{"formula": "Zr₂N₂O", "sg": "I4/mmm, tetragonal", "case": "biaxially strained by +1% in the (100) plane", "xc": "evGW0@r2SCAN", "computed E_g [eV]": 3.0}
{"formula": "Zr₁₀CrW", "sg": "P1̄, triclinic", "case": "biaxially strained by +1.6% in the (001) plane", "xc": "HISS", "computed E_g [eV]": 0.0}
{"formula": "hexagonal perovskite CsVCl₃", "xc": "SCAN", "computed E_g [eV]": 1.6}
{"formula": "Al₅As₄Sb", "sg": "I4̄, tetragonal", "case": "+2.25% [001] uniaxial strain", "xc": "DD-r2SCANH", "computed E_g [eV]": 2.0}
{"formula": "Ga2Al4AsBi5", "sg": "P3m1", "case": "+2% biaxial strain in the (11-20) plane, other dimensions held", "xc": "r2SCAN meta-GGA", "computed E_g [eV]": 0.0}
{"formula": "In6AlGaPtO8", "sg": "F-43m", "xc": "HSE06 hybrid DFT", "computed E_g [eV]": 1.7}
{"formula": "ZrPd₅Ga", "sg": "P4/mmm, tetragonal", "case": "+2% [001] uniaxial strain", "xc": "rMS-RPBEl", "computed E_g [eV]": 0.0}
{"formula": "BaLa₂MgS₅", "sg": "I4/mcm, tetragonal", "case": "-2% [110] uniaxial strain", "xc": "HSE06 hybrid DFT", "computed E_g [eV]": 2.3}
{"formula": "CrPt", "sg": "P4/mmm, tetragonal", "xc": "r2SCAN meta-GGA", "computed E_g [eV]": 0.0}
{"formula": "In4PAsSb2", "sg": "Aem2", "case": "at 1.5 GPa", "xc": "GAM", "computed E_g [eV]": 0.0}
{"formula": "Hg3SeTe2", "sg": "Cc", "xc": "PBEsol0", "computed E_g [eV]": 0.6}
{"formula": "Mo₂IrAg₂Pt₃", "sg": "Pmm2, orthorhombic", "case": "using the Mo₂IrCo₂Pt₃ cell parameters", "xc": "vdW-DF-C09", "computed E_g [eV]": 0.0}
{"formula": "Cr₅Ir", "sg": "P4/mmm, tetragonal", "case": "P = 4 GPa", "xc": "SCAN+rVV10", "remark": "doubtful", "computed E_g [eV]": 0.0}
{"formula": "Ge₃AsO₄F₃", "sg": "R3, rhombohedral", "xc": "HSE06 hybrid DFT", "computed E_g [eV]": 5.2}
{"formula": "SbS₃", "sg": "Cmcm, orthorhombic", "xc": "HSE06+D3(BJ)", "computed E_g [eV]": 0.0}
{"formula": "Mg₅VO₆", "sg": "C2/m, monoclinic", "xc": "DFT (PBEsol)", "computed E_g [eV]": 0.7}